| Crystal | Space group | Case | Theory | Remark | Result |
|---|---|---|---|---|---|
| CuCdGaS3 | Cc | P1 order with 71% unlike pairs | r2SCAN+D3(BJ) | - | energy per atom referenced to the Cm atomic arrangement 1.679 meV/atom |
| C4H12F4O2Te2Pb2 | P-1 | at 4.5 GPa | rVV10 | - | hole eff. mass (directional harmonic avg.) 1.683 m_0 |
| Ta2TiMoSi4 | Pmm2 | -1% uniaxial strain along [010] | r2SCAN | - | maximum distance from Mo to its first-shell neighbors 2.572 Å; average transverse strain 0.486 % |
| pyrochlore Y$_2$Mo$_2$O$_7$ | - | uniaxial strain ε = -0.8% along [001] | r2SCAN | - | density of states within about 0.4 eV of the Fermi energy 0.220 states/eV per atom; spin polarization ratio near the Fermi energy 99.96 %; maximum site-projected spin moment 1.762 Bohr magnetons; strain energy 0.649 meV/atom; σ (uniaxial, tension positive) -2.016 GPa |
| ordered Sn$_{0.5}$Ge$_{0.5}$O$_2$ | Cmmm, No. 65 | - | rigid-ion Morse (force field) | - | volume per atom 10.6 A^3/atom |
| Na$_2$VS$_2$F | C2/m, No. 12 | - | HSE06 | - | enthalpy of formation -1.87 eV/atom |
| Ba$_3$La$_4$O$_9$ | R3, No. 146 | - | LC-ωPBE | - | calculated VBM–CBM gap 9.60 eV |
| LaSb | P4/mmm | - | HSE06 | doubtful: it relaxed to a cell whose proportions differ from the given one's by over 8% | density of states within about 0.2 eV of the Fermi energy 0.344 states/eV per atom; mean Fermi velocity ⟨v$_F$⟩ 5.237 10⁵ m/s |